DFT results

Compound & Space group & Case & Method & Result \\
\hline
1T-chromium ditelluride & - & two-dimensional crystal, layer number N = 1 & rev-vdW-DF2 & mean distance to the nearest neighbour 2.687 Å; height between the outermost atoms 3.310 Å; lattice constant a 3.667 Å \\
chalcopyrite copper aluminum sulfide(110) & - & film thickness 9.4 Å & PBE & mean distance to the nearest neighbour 2.251 Å; distance between the film's outermost nuclei 8.333 Å; shortest distance between two atoms 2.175 Å \\
Ti$_{5}$C$_{2}$N$_{3}$(010) & Immm & film thickness 8.5 Å & PBE & mean distance to the nearest neighbour 2.062 Å; distance between the film's outermost nuclei 6.545 Å; shortest distance between two atoms 1.948 Å \\
Mo2C & Pbcn & (010) surface, 12.1 Å film & PBE & mean distance to the nearest neighbour 2.085 Å; distance between the film's outermost nuclei 10.71 Å; shortest distance between two atoms 2.026 Å \\
ordered Sn$_{0.25}$Si$_{0.75}$C(11$\bar{2}$0) & P3m1 & film thickness 8.1 Å & PBE & mean distance to the nearest neighbour 1.879 Å; distance between the film's outermost nuclei 7.364 Å; shortest distance between two atoms 1.756 Å \\
TiAl & Pmmm & (110) surface, 4.7 Å film & PBEsol & mean distance to the nearest neighbour 2.671 Å; distance between the film's outermost nuclei 2.565 Å; shortest distance between two atoms 2.612 Å \\
C54 titanium disilicide(001) & - & film thickness 8.5 Å & PBEsol & mean distance to the nearest neighbour 2.510 Å; distance between the film's outermost nuclei 6.412 Å; shortest distance between two atoms 2.487 Å \\
ordered Cd$_{0.5}$Zn$_{0.5}$S(11$\bar{2}$0) & R3m & film thickness 7.9 Å & PBEsol & mean distance to the nearest neighbour 2.327 Å; distance between the film's outermost nuclei 6.576 Å; shortest distance between two atoms 2.254 Å \\
Mn2CuSn & Ama2 & (100) surface, 4.3 Å film & PBEsol & mean distance to the nearest neighbour 2.588 Å; distance between the film's outermost nuclei 2.866 Å; shortest distance between two atoms 2.489 Å \\
CoAg(11$\bar{2}$0) & R$\bar{3}$m & film thickness 8.1 Å & PBE & mean distance to the nearest neighbour 2.507 Å; distance between the film's outermost nuclei 7.124 Å; shortest distance between two atoms 2.292 Å \\
Sc$_{2}$Sb$_{2}$S$_{3}$Te$_{3}$ & Cm & two-dimensional crystal, layer number N = 1 & PBE+D3(BJ) & mean distance to the nearest neighbour 2.694 Å; height between the outermost atoms 6.967 Å; lattice constant a 3.994 Å; lattice constant b 6.900 Å \\
Ge2STe & Cm & (010) surface, 16.1 Å film & PBE & mean distance to the nearest neighbour 2.532 Å; distance between the film's outermost nuclei 14.58 Å; shortest distance between two atoms 2.343 Å \\